When CaYPTe (R3m) (in the unit cell of CaLaPTe) is calculated with PBEsol, the shear modulus (VRH average) is 31.41 GPa, the Young's modulus (Voigt–Reuss–Hill average) is 74.71 GPa, the second-order elastic constant C11 is 83.94 GPa, the second-order elastic constant C12 is 17.71 GPa and the second-order elastic constant C13 is 20.66 GPa.

We ran r2SCAN on MgHg4Se2Te3 (I-4m2) and found that its shear modulus (VRH average) is 13.01 GPa, its Young's modulus (Voigt–Reuss–Hill average) is 35.44 GPa, its second-order elastic constant C11 is 66.66 GPa, its second-order elastic constant C12 is 25.40 GPa, its second-order elastic constant C13 is 37.51 GPa and its second-order elastic constant C33 is 51.38 GPa.

We ran PET-OMat-S (machine-learned potential) on Mo3Pt5 (Pmm2) and found that its shear modulus (VRH average) is 101.1 GPa, its Young's modulus (Voigt–Reuss–Hill average) is 266.4 GPa, its Voigt-Reuss-Hill Poisson ratio ν_VRH is 0.317, its longitudinal wave velocity of the polycrystalline aggregate is 4.727 km s⁻¹, its aggregate shear-wave velocity V_S is 2.447 km s⁻¹ and its Debye temperature from elastic wave velocities is 326.9 K.

We ran r2SCAN on Y3ScAl4O12 (Pm) and found that its shear modulus (VRH average) is 124.8 GPa, its Young's modulus (Voigt–Reuss–Hill average) is 313.6 GPa, its Voigt-Reuss-Hill Poisson ratio ν_VRH is 0.257, its longitudinal wave velocity of the polycrystalline aggregate is 8.656 km s⁻¹ and its aggregate shear-wave velocity V_S is 4.951 km s⁻¹.

We ran MACE-MPA-0 (machine-learned potential) on SrEu4Mg (P4/mmm) and found that its shear modulus (VRH average) is 10.55 GPa, its Young's modulus (Voigt–Reuss–Hill average) is 25.59 GPa, its second-order elastic constant C11 is 31.63 GPa, its second-order elastic constant C12 is 4.10 GPa, its second-order elastic constant C13 is 11.90 GPa and its second-order elastic constant C33 is 16.90 GPa.

When ZrTiCrC (P-6m2) is calculated with SevenNet-l3i5 (machine-learned potential) (remark: doubtful: it relaxed to a cell whose proportions differ from the given one's by over 8%), the shear modulus (VRH average) is 48.02 GPa, the Young's modulus (Voigt–Reuss–Hill average) is 130.6 GPa, the second-order elastic constant C11 is 221.1 GPa, the second-order elastic constant C12 is 108.3 GPa, the second-order elastic constant C13 is 126.3 GPa and the second-order elastic constant C33 is 238.7 GPa.

When Zr2Co2Sn (P4/mbm) is calculated with MACE-MPA-0 (machine-learned potential), the shear modulus (VRH average) is 48.38 GPa, the Young's modulus (Voigt–Reuss–Hill average) is 129.8 GPa, the second-order elastic constant C11 is 192.6 GPa, the second-order elastic constant C12 is 114.0 GPa, the second-order elastic constant C13 is 111.4 GPa and the second-order elastic constant C33 is 170.4 GPa.

When CoCuAl5 (R3m) is calculated with PET-OMat-S (machine-learned potential), the shear modulus (VRH average) is 48.43 GPa, the Young's modulus (Voigt–Reuss–Hill average) is 125.8 GPa, the second-order elastic constant C11 is 152.7 GPa, the second-order elastic constant C12 is 72.87 GPa, the second-order elastic constant C13 is 69.87 GPa and the second-order elastic constant C33 is 214.3 GPa.

We ran SevenNet-l3i5 (machine-learned potential) on NbMoIr2Co4 (Cmmm) and found that its shear modulus (VRH average) is 72.70 GPa, its Young's modulus (Voigt–Reuss–Hill average) is 198.7 GPa, its Voigt-Reuss-Hill Poisson ratio ν_VRH is 0.366, its longitudinal wave velocity of the polycrystalline aggregate is 5.173 km s⁻¹, its aggregate shear-wave velocity V_S is 2.374 km s⁻¹ and its Debye temperature from elastic wave velocities is 338.6 K.

When Rb2ZnCl2Br2 (I4/mmm) is calculated with PBEsol, the shear modulus (VRH average) is 8.05 GPa, the Young's modulus (Voigt–Reuss–Hill average) is 21.27 GPa, the second-order elastic constant C11 is 36.30 GPa, the second-order elastic constant C12 is 11.82 GPa and the second-order elastic constant C13 is 11.88 GPa.

When MoPt3 (R-3m) is calculated with MACE-MPA-0 (machine-learned potential), the shear modulus (VRH average) is 78.89 GPa, the Young's modulus (Voigt–Reuss–Hill average) is 214.8 GPa, the second-order elastic constant C11 is 370.2 GPa, the second-order elastic constant C12 is 220.9 GPa, the second-order elastic constant C13 is 168.4 GPa and the second-order elastic constant C33 is 471.0 GPa.

When Co2AuSn (P4/mmm) is calculated with PET-OMat-S (machine-learned potential), the shear modulus (VRH average) is 61.55 GPa, the Young's modulus (Voigt–Reuss–Hill average) is 161.5 GPa, the second-order elastic constant C11 is 229.1 GPa, the second-order elastic constant C12 is 78.68 GPa, the second-order elastic constant C13 is 124.4 GPa and the second-order elastic constant C33 is 176.1 GPa.

When Ba2Cu2HfS5 (C2/m) is calculated with r2SCAN, the shear modulus (VRH average) is 33.65 GPa, the Young's modulus (Voigt–Reuss–Hill average) is 85.07 GPa, the Voigt-Reuss-Hill Poisson ratio ν_VRH is 0.264, the longitudinal wave velocity of the polycrystalline aggregate is 4.355 km s⁻¹ and the aggregate shear-wave velocity V_S is 2.466 km s⁻¹.

We ran EAM (force field) on Fe7Ni9 (I4/mmm) (remark: not the ground state; doubtful: it relaxed to a cell whose proportions differ from the given one's by over 8%) and found that its shear modulus (VRH average) is 56.75 GPa, its Young's modulus (Voigt–Reuss–Hill average) is 150.4 GPa, its second-order elastic constant C11 is 168.7 GPa, its second-order elastic constant C12 is 134.1 GPa, its second-order elastic constant C13 is 127.3 GPa and its second-order elastic constant C33 is 176.9 GPa.

When La5TlSe4 (I4/m) is calculated with PET-OMat-S (machine-learned potential), the shear modulus (VRH average) is 27.25 GPa, the Young's modulus (Voigt–Reuss–Hill average) is 70.64 GPa, the second-order elastic constant C11 is 123.8 GPa, the second-order elastic constant C12 is 34.19 GPa, the second-order elastic constant C13 is 16.59 GPa and the second-order elastic constant C33 is 137.6 GPa.

When PdSi2 (Pnnm) is calculated with PET-MAD-S 1.6 (machine-learned potential), the shear modulus (VRH average) is 48.27 GPa, the Young's modulus (Voigt–Reuss–Hill average) is 129.4 GPa, the E − E(C2/m) is -67.87 meV/atom, the Voigt-Reuss-Hill Poisson ratio ν_VRH is 0.340, the longitudinal wave velocity of the polycrystalline aggregate is 5.916 km s⁻¹ and the aggregate shear-wave velocity V_S is 2.911 km s⁻¹.

We ran EAM (force field) on CoPtNi4 (C2/m) and found that its shear modulus (VRH average) is 71.69 GPa, its Young's modulus (Voigt–Reuss–Hill average) is 191.7 GPa, its Voigt-Reuss-Hill Poisson ratio ν_VRH is 0.337, its longitudinal wave velocity of the polycrystalline aggregate is 4.932 km s⁻¹, its aggregate shear-wave velocity V_S is 2.445 km s⁻¹ and its Debye temperature from elastic wave velocities is 364.3 K.

We ran MACE-MPA-0 (machine-learned potential) on SrCa2Cu9 (R-3m) and found that its shear modulus (VRH average) is 26.98 GPa, its Young's modulus (Voigt–Reuss–Hill average) is 71.17 GPa, its second-order elastic constant C11 is 95.54 GPa, its second-order elastic constant C12 is 49.05 GPa, its second-order elastic constant C13 is 46.65 GPa and its second-order elastic constant C33 is 116.7 GPa.

When Ga3AlSbAs3 (P3m1) is calculated with PET-OMat-S (machine-learned potential), the shear modulus (VRH average) is 32.83 GPa, the Young's modulus (Voigt–Reuss–Hill average) is 82.01 GPa, the second-order elastic constant C11 is 100.2 GPa, the second-order elastic constant C12 is 34.76 GPa, the second-order elastic constant C13 is 25.45 GPa and the second-order elastic constant C33 is 118.8 GPa.

When KCd2Hg2As3 (R-3m) is calculated with MACE-MPA-0 (machine-learned potential), the shear modulus (VRH average) is 11.74 GPa, the Young's modulus (Voigt–Reuss–Hill average) is 30.29 GPa, the second-order elastic constant C11 is 57.81 GPa, the second-order elastic constant C12 is 26.36 GPa, the second-order elastic constant C13 is 12.50 GPa and the second-order elastic constant C33 is 24.79 GPa.

When MgZr8 (P6/mmm) is calculated with MACE-MPA-0 (machine-learned potential), the shear modulus (VRH average) is 36.01 GPa, the Young's modulus (Voigt–Reuss–Hill average) is 94.93 GPa, the second-order elastic constant C11 is 142.4 GPa, the second-order elastic constant C12 is 64.79 GPa, the second-order elastic constant C13 is 53.82 GPa and the second-order elastic constant C33 is 153.8 GPa.

When BAl3P2As2 (Cmm2) is calculated with PET-MAD-S 1.6 (machine-learned potential), the shear modulus (VRH average) is 58.03 GPa, the Young's modulus (Voigt–Reuss–Hill average) is 142.2 GPa, the Voigt-Reuss-Hill Poisson ratio ν_VRH is 0.225, the H_V (empirical estimate) is 8.763 GPa, the longitudinal wave velocity of the polycrystalline aggregate is 7.068 km s⁻¹ and the aggregate shear-wave velocity V_S is 4.209 km s⁻¹.

We ran MACE-MPA-0 (machine-learned potential) on RhCoHgAl (F-43m) and found that its shear modulus (VRH average) is 37.84 GPa, its Young's modulus (Voigt–Reuss–Hill average) is 105.6 GPa, its second-order elastic constant C11 is 191.5 GPa, its second-order elastic constant C12 is 155.9 GPa, its second-order elastic constant C44 is 62.36 GPa and its Voigt-Reuss-Hill Poisson ratio ν_VRH is 0.395.

We ran PET-OMat-S (machine-learned potential) on Ta3W2CN4 (P3m1) (in the unit cell of Ta3Zr2CN4) and found that its shear modulus (VRH average) is 159.9 GPa, its Young's modulus (Voigt–Reuss–Hill average) is 397.9 GPa, its second-order elastic constant C11 is 480.1 GPa, its second-order elastic constant C12 is 129.4 GPa, its second-order elastic constant C13 is 136.4 GPa and its second-order elastic constant C33 is 579.1 GPa.

When Mn3CoPtNi (P4mm) is calculated with SevenNet-l3i5 (machine-learned potential), the shear modulus (VRH average) is 53.85 GPa, the Young's modulus (Voigt–Reuss–Hill average) is 142.6 GPa, the second-order elastic constant C11 is 187.0 GPa, the second-order elastic constant C12 is 140.3 GPa, the second-order elastic constant C13 is 108.7 GPa and the second-order elastic constant C33 is 150.7 GPa.

We ran MACE-MPA-0 (machine-learned potential) on CaPt2GaPb (P4/nmm) and found that its shear modulus (VRH average) is 6.75 GPa, its Young's modulus (Voigt–Reuss–Hill average) is 19.61 GPa, its second-order elastic constant C11 is 75.43 GPa, its second-order elastic constant C12 is 58.75 GPa, its second-order elastic constant C13 is 76.31 GPa and its second-order elastic constant C33 is 106.1 GPa.

When Pb4CdS3Se2 (R3m) is calculated with SevenNet-l3i5 (machine-learned potential), the shear modulus (VRH average) is 18.85 GPa, the Young's modulus (Voigt–Reuss–Hill average) is 49.74 GPa, the second-order elastic constant C11 is 71.32 GPa, the second-order elastic constant C12 is 39.07 GPa, the second-order elastic constant C13 is 34.33 GPa and the second-order elastic constant C33 is 58.50 GPa.

When KLaCl4 (P4/mmm) (on the lattice of KLaBr4) is calculated with PBEsol, the shear modulus (VRH average) is 9.11 GPa, the Young's modulus (Voigt–Reuss–Hill average) is 22.22 GPa, the second-order elastic constant C11 is 37.38 GPa, the second-order elastic constant C12 is 15.98 GPa and the second-order elastic constant C13 is 0.68 GPa.

When Ti7Ru (I4/mmm) is calculated with MACE-MPA-0 (machine-learned potential), the shear modulus (VRH average) is 27.07 GPa, the Young's modulus (Voigt–Reuss–Hill average) is 75.88 GPa, the second-order elastic constant C11 is 160.3 GPa, the second-order elastic constant C12 is 111.3 GPa, the second-order elastic constant C13 is 110.2 GPa and the second-order elastic constant C33 is 174.9 GPa.

We ran PBEsol on AuBiTe (C2/c) (remark: doubtful: it relaxed to a cell whose proportions differ from the given one's by over 8%) and found that its shear modulus (VRH average) is 16.19 GPa, its Young's modulus (Voigt–Reuss–Hill average) is 42.84 GPa, its Voigt-Reuss-Hill Poisson ratio ν_VRH is 0.323, its longitudinal wave velocity of the polycrystalline aggregate is 2.383 km s⁻¹, its aggregate shear-wave velocity V_S is 1.219 km s⁻¹ and its Debye temperature from elastic wave velocities is 135.3 K.

We ran MACE-MPA-0 (machine-learned potential) on Nb3RuMo4 (P4/mmm) and found that its shear modulus (VRH average) is 67.06 GPa, its Young's modulus (Voigt–Reuss–Hill average) is 185.7 GPa, its second-order elastic constant C11 is 395.5 GPa, its second-order elastic constant C12 is 204.1 GPa, its second-order elastic constant C13 is 194.9 GPa and its second-order elastic constant C33 is 437.8 GPa.

When BeZnSeTe (I-4m2) is calculated with PET-OMAD-S (machine-learned potential), the shear modulus (VRH average) is 32.48 GPa, the Young's modulus (Voigt–Reuss–Hill average) is 82.60 GPa, the highest Gamma-point phonon wavenumber of the calculated cell is 527.0 cm-1, the E − E(Pmm2 ordering) is 5.664 meV/atom, the Voigt-Reuss-Hill Poisson ratio ν_VRH is 0.272 and the longitudinal wave velocity of the polycrystalline aggregate is 4.442 km s⁻¹.